r²SCAN predicts that Cs2AgPbF6 (Fm-3m) has a nearest-neighbour Ag–F distance of 2.30 Å, a nearest-neighbour Pb–F distance of 2.31 Å and a nearest-neighbour Cs–F distance of 3.26 Å.
r²SCAN gives SrCaMg (No. 62) a nearest-neighbour Ca–Mg distance of 3.48 Å and a nearest-neighbour Sr–Mg distance of 3.56 Å.
r2SCAN+rVV10 predicts that C12H16Cl4N2O6Pt (P-1) has a nearest-neighbour H–O distance of 0.97 Å, a nearest-neighbour N–H distance of 1.03 Å, a nearest-neighbour H–C distance of 1.08 Å, a nearest-neighbour C–O distance of 1.22 Å, a NN C–C separation of 1.38 Å and a nearest-neighbour H–Cl distance of 2.25 Å.
r²SCAN predicts that Sc5CoIr4 (P4/mmm) has a nearest-neighbour Sc–Co distance of 2.74 Å and a nearest-neighbour Sc–Ir distance of 2.78 Å.
r²SCAN predicts that La<sub>2</sub>NiAu<sub>3</sub> (No. 25) has a nearest-neighbour Ni–Au distance of 2.52 Å, a NN Au–Au separation of 2.75 Å, a nearest-neighbour La–Ni distance of 2.92 Å and a nearest-neighbour La–Au distance of 3.05 Å.
r2SCAN+rVV10 predicts that KGaCl3 (P21/c) has a nearest-neighbour Ga–Cl distance of 2.22 Å and a nearest-neighbour K–Cl distance of 3.13 Å.
r2SCAN+U+rVV10 gives Mn(SO<sub>4</sub>)(OH)·2H<sub>2</sub>O (No. 14) a nearest-neighbour H–O distance of 0.98 Å, a nearest-neighbour S–O distance of 1.46 Å and a nearest-neighbour Mn–O distance of 1.91 Å.
r2SCAN+rVV10 predicts that K<sub>2</sub>UTiSe<sub>4</sub> (No. 10) has a nearest-neighbour Ti–Se distance of 2.74 Å, a nearest-neighbour U–Se distance of 2.84 Å and a nearest-neighbour K–Se distance of 3.18 Å.